Compound; System; Method; Remark; Result
w-Zn0.67Mg0.33O:Ca with Ca at 16.7% of cation sites; zero stress, single Zn24Mg16Ca8O48 SQS, monodomain state; r²SCAN; not checked against measurements; "piezoelectric tensor element e33 1.74 C/m2; piezoelectric tensor element e31 -0.62 C/m2; piezoelectric tensor element e15 -0.41 C/m2; e31,f -1.88 C/m2"
HfO2:(Ca,Ta) in the polar Pca2₁ phase, on 3.12% and 6.25% of cation sites respectively; σ = 0, Hf29Ta2CaO64 SQS (one configuration), monodomain, direction 1 = longest axis, direction 3 = +P defined from the fluorite structure; GGA-PBEsol; not checked against measurements; "piezoelectric tensor element e33 -1.30 C/m2; piezoelectric tensor element e31 -1.60 C/m2; piezoelectric tensor element e32 -1.39 C/m2; piezoelectric tensor element e15 -0.22 C/m2; piezoelectric tensor element e24 0.71 C/m2"